[HSE06 with spin–orbit coupling] rock-salt LuBi, positive charge carriers (holes): Seebeck coefficient at room temperature and a carrier concentration of 1e+18 cm⁻³ = -7 μV K⁻¹, Seebeck coefficient at room temperature and a carrier concentration of 1e+19 cm⁻³ = -7 μV K⁻¹, Seebeck coefficient at room temperature and a carrier concentration of 1e+20 cm⁻³ = -7 μV K⁻¹, Seebeck coefficient at room temperature and a carrier concentration of 1e+21 cm⁻³ = 0 μV K⁻¹
[HSE06 with spin–orbit coupling] Sr2SnSbP [P21/m], positive charge carriers (holes): Seebeck coefficient at room temperature and a carrier concentration of 1e+18 cm⁻³ = 604 μV K⁻¹, Seebeck coefficient at room temperature and a carrier concentration of 1e+19 cm⁻³ = 406 μV K⁻¹, Seebeck coefficient at room temperature and a carrier concentration of 1e+20 cm⁻³ = 211 μV K⁻¹, Seebeck coefficient at room temperature and a carrier concentration of 1e+21 cm⁻³ = 35 μV K⁻¹